{"formula": "NaIrF6", "sg": "R-3m", "xc": "PBEsol", "near-Fermi-level density of states (DOS, window half-width ≈ 0.2 eV) [states/eV per atom]": 0.823, "degree of spin polarisation around E_F [%]": -99.98, "highest spin magnetic moment among all atomic sites [μB]": 1.220}
{"formula": "MgY2", "sg": "I4/mmm", "case": "+1.5% (100) biaxial strain", "xc": "mTASK", "calculated E_g [eV]": 0.0}
{"formula": "NbMoIr6", "sg": "P-6m2", "case": "uniaxially strained by +0.8% along [1-100]", "xc": "r2SCAN", "remark": "doubtful: the average over energy may be far from the value at the Fermi level itself, and can even change the other way", "near-Fermi-level density of states (DOS, window half-width ≈ 0.2 eV) [states/eV per atom]": 0.468}
{"formula": "W3MoO12", "sg": "I4mm", "case": "uniaxially strained by -2.4% along [100]", "xc": "TASK", "energy at which optical absorption first reaches 10 per micrometre [eV]": 2.479, "reflectance R at λ = 589 nm [%]": 21.43, "index of refraction at 589 nm": 2.720, "index of refraction at 193 nm": 1.328, "extinction coefficient k at 193 nm": 1.299}
{"formula": "ScTaCo4Ga2", "sg": "P-6m2", "xc": "MACE-MPA-0 (machine-learned potential)", "formation energy [eV per atom]": -0.3}
{"formula": "Sn4GeSi3", "sg": "Cm", "xc": "LDA", "calculated E_g [eV]": 0.0}
{"formula": "Ca3Al3Ge2NbO14", "sg": "P321", "xc": "MACE-MPA-0 (machine-learned potential)", "bulk modulus [GPa]": 98}
{"formula": "UFeS3", "sg": "Cmcm", "case": "uniaxially strained by +1.6% along [001]", "xc": "SevenNet-l3i5 (machine-learned potential)", "volume [Å3/atom]": 17}